zinc-blende ZnSe (110) surface
functional: RPBE
H adsorption energy (RPBE): 1.79 eV

Sr3Au4Ga4 (Immm), neutral gallium vacancy
functional: DFT-r2SCAN
vacancy-induced change in total magnetic moment: 0.00 Bohr magnetons

Na2PtSe2 (Cmc2_1)
functional: HSE06+D3
calculated Eg (direct): 2.47 eV
calculated Eg^SOC: 1.84 eV
D_calc: 6.38 g/cc
signed distance to the hull of all other phases (positive above): -47 meV/atom

LaCoSbO (P4/nmm)
functional: DFT-r2SCAN
heat of formation: -1.8 eV atom⁻¹

SrGeSe2 (P21/c), (100) surface
functional: DFT-r2SCAN
surface energy per unit area: 0.3 J/m²

Sc6Os7Al16 (100) surface (Fm-3m)
functional: DFT-r2SCAN
remark: on the second side of (100), C next to Os and Sc, H to Os
r²SCAN barrier height Eb for dissociative chemisorption of gaseous CH4: 0.544 eV
activation barrier Ea for CH4(ads) dissociation calculated with the r2SCAN functional: 0.75 eV
r2SCAN TS energy for CH4 dissociation relative to the gas-phase molecule and clean surface: 0.54 eV

MoAl12 (Im-3)
functional: r2SCAN+rVV10
heat of formation: -0.1 eV atom⁻¹

WMo3Se8 (P-6m2)
functional: rev-vdW-DF2
heat of formation: -0.6 eV atom⁻¹

Ca2Cu3Ge5 (Ibam)
functional: DFT-r2SCAN
mean formation energy of a set of vacancies: 0.75 eV

KCdGeAs2 (P-1)
functional: DFT-r2SCAN
shear modulus μ: 16 GPa
elastic modulus (E): 40 GPa

Cu2HgGeSe2S2 (C2), (101) surface
functional: DFT-r2SCAN
surface energy per unit area: 0.4 J/m²

Ta3Cu2 (105) surface (I4/mmm)
functional: r2SCAN+rVV10
surface energy per unit area: 2.8 J/m²

USbSe4 (C2/m)
functional: r2SCAN+rVV10
mean atomic volume: 29 A^3/atom

K2AuSb (Cmcm)
functional: DFT-r2SCAN
mean atomic volume: 34 A^3/atom

Ca2ScNbO6 (P21/c), neutral O vacancy, O-rich
functional: DFT-r2SCAN
formation energy E_f: 6.9 eV

GeV4Te8 (F-43m)
functional: DFT-r2SCAN
mean atomic volume: 27 A^3/atom

dinickel germanide (11-20) surface (P6_3/mmc)
functional: RPBE
H adsorption energy (RPBE): -0.42 eV
O adsorption energy (RPBE): 0.62 eV
DFT-RPBE ΔΔE_ads(H − O): -1.04 eV

Sc4NiCd3 (P4/mmm)
functional: DFT-r2SCAN
mean atomic volume: 20 A^3/atom

Nb6Fe7 μ phase
functional: DFT-r2SCAN
D_calc: 8.37 g/cc
signed distance to the hull of all other phases (positive above): -6 meV/atom
E_coh per atom: 5.51 eV atom⁻¹
density of states at the Fermi energy: 0.80 per eV per atom

barium metaniobate (010) surface (C222_1)
functional: DFT-r2SCAN
surface energy per unit area: 1.0 J/m²

Sc17B36Sb (10-14) surface (R-3m)
functional: DFT-r2SCAN
work function φ: 4.0 eV

Cu7GaAl4 (P-1), hydrogen at an interstitial site
functional: DFT-r2SCAN
binding energy of a single interstitial H atom: -0.93 eV
V(host + one H atom) − V(host): 4.6 Å3
change in total magnetic moment of the cell on adding one H atom: 0.00 Bohr magnetons

TiMoTc (Cmcm), (031) surface
functional: r2SCAN+rVV10
work function φ: 3.8 eV

KCuPdS5 (P2_1/m)
functional: r2SCAN+rVV10
calculated band-gap energy: 1.2 eV